{"compound": "KLiPuBr6", "space_group": "P-31c, no. 163", "method": "r2SCAN+rVV10", "Pu spin moment magnitude (with SOC) [μ_B]": 3.81, "total ms (with SOC) [μB per formula unit]": 3.86}
{"compound": "SrMg3Al2", "space_group": "C2/m, no. 12", "method": "r²SCAN", "interband contribution to ε2 at 3 eV": 11, "interband contribution to ε2 at 5 eV": 2.2}
{"compound": "Tl3MnIn3Cl8", "space_group": "R-3m, no. 166", "method": "r2SCAN+U+rVV10", "average Bader volume of Tl [Å^3]": 32.1, "average Bader volume of Mn [Å^3]": 11.6, "average Bader volume of In [Å^3]": 31.1, "average Bader volume of Cl [Å^3]": 31.3}
{"compound": "Mg3Ni2Sn", "space_group": "Fd-3m", "method": "r²SCAN", "average Bader volume of Mg [Å^3]": 7.7, "average Bader volume of Ni [Å^3]": 27.7, "average Bader volume of Sn [Å^3]": 23.1}
{"compound": "Rb3TbAc2Se6", "space_group": "C2/m, no. 12", "method": "r2SCAN+rVV10", "energy separation between the two highest valence bands [eV]": 0.00}
{"compound": "BaLa3Al2", "space_group": "Pmc21, no. 26", "method": "r²SCAN", "closest La–Al contact distance [angstrom]": 3.16, "closest Ba–Al contact distance [angstrom]": 3.43}
{"compound": "Ca2Zn3Al", "space_group": "Fmmm, no. 69", "method": "r²SCAN", "electric field gradient Vzz at Al [×10²¹ V/m²]": 3.32, "ηQ(Al)": 0.03, "absolute value of eQV_zz/h at the aluminum nucleus [MHz]": 11.8, "highest zero-field quadrupole resonance frequency of the Al nuclei [MHz]": 3.53}
{"compound": "lutetium digermanate", "space_group": "P-1, no. 2", "method": "r²SCAN", "closest Ge–O contact distance [angstrom]": 1.74, "closest Lu–O contact distance [angstrom]": 2.18}